Relaxed structures from a DFT study of the gas-phase ligand exchange WO2Cl2 + GeH4 → WH(O)2Cl + GeH3Cl

They can include metastable forms and fragments. Learned potentials proposed many of the starting structures.

The products' complex (2 Cl, 1 Ge, 4 H, 2 O and 1 W atoms, singlet), relaxed in ωB97X-D3(BJ):
10
pbc="F F F"
W 0.883 -1.212 0.965
Cl 0.74 0.488 2.485
Cl -1.664 -0.117 0.262
O 2.161 -2.173 1.507
O 1.277 -0.74 -0.618
Ge -0.87 1.351 -1.169
H -0.266 -2.48 0.826
H -0.521 0.565 -2.424
H 0.309 2.011 -0.465
H -2.049 2.307 -1.369
